{"formula": "MoRu₉", "sg": "P6̄m2", "case": "(0001) in-plane biaxial strain of -1%", "xc": "GFN1-xTB (tight binding)", "energy relative to the unstrained cell [meV/atom]": 3.835, "mean in-plane stress, positive in tension [GPa]": -4.525}
{"formula": "ZrSi₂O₆", "sg": "C222", "case": "(001) in-plane biaxial strain of +1.2%", "xc": "SevenNet-0+D3(BJ) (machine-learned potential)", "energy relative to the unstrained cell [meV/atom]": 1.421, "mean in-plane stress, positive in tension [GPa]": 1.088}
{"formula": "Si₂P₂O", "sg": "Cmc2₁", "case": "(001) in-plane biaxial strain of +1%", "xc": "MACE-MPA-0 (machine-learned potential)", "energy relative to the unstrained cell [meV/atom]": 1.515, "mean in-plane stress, positive in tension [GPa]": 1.254}
{"formula": "Ge₂Sc₂Te₅", "sg": "P3̄m1", "case": "(0001) in-plane biaxial strain of -1.2%", "xc": "DFT (LDA)", "energy relative to the unstrained cell [meV/atom]": 2.401, "mean in-plane stress, positive in tension [GPa]": -1.201}
{"formula": "Ti₂IrNiSi₂", "sg": "P2₁/m", "case": "under uniaxial strain of +0.75% in the [001] direction", "xc": "DFT-PBE", "energy relative to the unstrained cell [meV/atom]": 0.472, "uniaxial stress, positive in tension [GPa]": 1.732}
{"formula": "ordered In₀.₈Al₀.₂N", "sg": "C2/m", "case": "biaxially strained by +2% in the (001) plane, cell otherwise fixed", "xc": "MACE-MPA-0+D3(BJ) (machine-learned potential)", "energy relative to the unstrained cell [meV/atom]": 12.91, "mean in-plane stress, positive in tension [GPa]": 8.255}
{"formula": "GaS", "case": "sheet, +1.2% biaxial strain in its plane", "xc": "DFT-PBE", "energy relative to the unstrained cell [meV/atom]": 2.116, "mean in-plane stress, positive in tension [N/m]": 1.105}
{"formula": "SnGeSb4Te8", "sg": "Cm", "case": "-2.4% biaxial strain in the (001) plane", "xc": "DFT-PBEsol", "energy relative to the unstrained cell [meV/atom]": 10.61, "mean in-plane stress, positive in tension [GPa]": -2.119}
{"formula": "SbBr3", "sg": "C2/m", "case": "-2.4% uniaxial strain along [100]", "xc": "PBE+D3(BJ)", "energy relative to the unstrained cell [meV/atom]": 1.355, "uniaxial stress, positive in tension [GPa]": -0.505}
{"formula": "trigonal tellurium", "case": "under uniaxial strain of -0.8% in the [11̄00] direction", "xc": "DFT-PBEsol", "energy relative to the unstrained cell [meV/atom]": 0.227, "uniaxial stress, positive in tension [GPa]": -0.262}
{"formula": "B2 TiRu", "case": "(001) in-plane biaxial strain of -1.6%", "xc": "PET-OMAD-S (machine-learned potential)", "energy relative to the unstrained cell [meV/atom]": 10.20, "mean in-plane stress, positive in tension [GPa]": -7.367}
{"formula": "ordered W₀.₅Mo₀.₅SSe", "sg": "P3m1", "case": "(0001) in-plane biaxial strain of +0.75%", "xc": "optB86b-vdW", "remark": "doubtful: it includes the strain energy of another functional's geometry", "energy relative to the unstrained cell [meV/atom]": -1.511}
{"formula": "SiGe", "sg": "P3m1", "case": "+3% biaxial strain in the (11-20) plane", "xc": "Tersoff (force field)", "energy relative to the unstrained cell [meV/atom]": 21.20, "mean in-plane stress, positive in tension [GPa]": 5.073}
{"formula": "GaAl3O6", "sg": "R3", "case": "-0.75% biaxial strain in the (0001) plane", "xc": "MACE-MPA-0 (machine-learned potential)", "energy relative to the unstrained cell [meV/atom]": 1.649, "mean in-plane stress, positive in tension [GPa]": -3.938}
{"formula": "HfRhGe", "sg": "P6̄2m", "case": "(0001) in-plane biaxial strain of -2%", "xc": "DFT (r2SCAN)", "remark": "doubtful", "energy relative to the unstrained cell [meV/atom]": 10.50}
{"formula": "tetragonal rutile tin dioxide", "case": "biaxially strained by +3% in the (001) plane, cell otherwise fixed", "xc": "PET-MAD-S 1.6 (machine-learned potential)", "energy relative to the unstrained cell [meV/atom]": 25.43, "mean in-plane stress, positive in tension [GPa]": 10.28}
{"formula": "YBiTe₃", "sg": "R3m", "case": "(0001) in-plane biaxial strain of -0.8%", "xc": "PBE+D3(BJ)", "energy relative to the unstrained cell [meV/atom]": 0.920, "mean in-plane stress, positive in tension [GPa]": -0.550}
{"formula": "LiSbSe₂", "sg": "I4₁/amd", "case": "(100) in-plane biaxial strain of +0.75%", "xc": "DFT-PBEsol", "energy relative to the unstrained cell [meV/atom]": 0.888, "mean in-plane stress, positive in tension [GPa]": 0.876}
{"formula": "Y2ScInN4", "sg": "C2/m", "case": "+2.4% uniaxial strain along [001]", "xc": "PET-MAD-S 1.6+D3(BJ) (machine-learned potential)", "energy relative to the unstrained cell [meV/atom]": 5.969, "uniaxial stress, positive in tension [GPa]": 5.985}
{"formula": "monoclinic lithium zirconate", "case": "(001) in-plane biaxial strain of -1.5%", "xc": "MACE-MPA-0+D3(BJ) (machine-learned potential)", "energy relative to the unstrained cell [meV/atom]": 3.512, "mean in-plane stress, positive in tension [GPa]": -3.836}
{"formula": "La₂ScAlO₆", "sg": "C2/m", "case": "biaxially strained by +3% in the (100) plane, cell otherwise fixed", "xc": "MACE-MPA-0 (machine-learned potential)", "energy relative to the unstrained cell [meV/atom]": 27.46, "mean in-plane stress, positive in tension [GPa]": 11.14}
{"formula": "YGaAl₄N₆", "sg": "Cm", "case": "(001) in-plane biaxial strain of +0.5%", "xc": "DFT-PBE", "energy relative to the unstrained cell [meV/atom]": 0.593, "mean in-plane stress, positive in tension [GPa]": 1.635}
{"formula": "ordered Hf₀.₂₅Zr₀.₇₅O₂", "sg": "I4̄2m", "case": "(001) in-plane biaxial strain of -2.4%", "xc": "DFT-PBE", "energy relative to the unstrained cell [meV/atom]": 22.91, "mean in-plane stress, positive in tension [GPa]": -13.76}
{"formula": "ordered W₀.₂₅Mo₀.₇₅Se₂", "sg": "P6̄m2", "case": "under uniaxial strain of -0.5% in the [11̄00] direction", "xc": "PBE+D3(BJ)", "energy relative to the unstrained cell [meV/atom]": 0.279, "uniaxial stress, positive in tension [GPa]": -0.908}
{"formula": "BaSrHfSnO₆", "sg": "Pmmm", "case": "under uniaxial strain of -1.6% in the [010] direction", "xc": "PET-OMAD-S (machine-learned potential)", "energy relative to the unstrained cell [meV/atom]": 2.666, "uniaxial stress, positive in tension [GPa]": -3.848}
{"formula": "wurtzite indium antimonide", "case": "[0001], [112̄0] shear strain component = +2.25%", "xc": "DFT-PBEsol", "energy relative to the unstrained cell [meV/atom]": 0.863, "shear stress [GPa]": 0.358}
{"formula": "ordered Sn₀.₂₅Si₀.₇₅", "sg": "R3m", "case": "under uniaxial strain of -3% in the [0001] direction", "xc": "SCAN", "energy relative to the unstrained cell [meV/atom]": 10.72, "uniaxial stress, positive in tension [GPa]": -4.856}
{"formula": "BiFeO3", "sg": "R3c", "case": "+0.5% biaxial strain in the (0001) plane", "xc": "DFT-PBE", "remark": "not the ground state; doubtful", "energy relative to the unstrained cell [meV/atom]": 0.509, "mean in-plane stress, positive in tension [GPa]": 1.085}
{"formula": "ordered Ge₀.₂Si₀.₈C", "sg": "I4̄m2", "case": "under uniaxial strain of +2.4% in the [110] direction", "xc": "r2SCAN+D3(BJ)", "energy relative to the unstrained cell [meV/atom]": 6.507, "uniaxial stress, positive in tension [GPa]": 8.397}
{"formula": "NbW₃Se₈", "sg": "Imm2", "case": "under uniaxial strain of -1.5% in the [001] direction", "xc": "PBE+D3(BJ)", "energy relative to the unstrained cell [meV/atom]": 2.662, "uniaxial stress, positive in tension [GPa]": -2.821}
{"formula": "ordered Sc₀.₅Al₀.₅N", "sg": "C2/m", "case": "under uniaxial strain of -1% in the [001] direction", "xc": "DFT-PBE", "energy relative to the unstrained cell [meV/atom]": 1.117, "uniaxial stress, positive in tension [GPa]": -3.624}
{"formula": "MoC", "sg": "P3m1", "case": "+1.5% biaxial strain in the (0001) plane", "xc": "DFT (LDA)", "remark": "doubtful", "energy relative to the unstrained cell [meV/atom]": 10.02}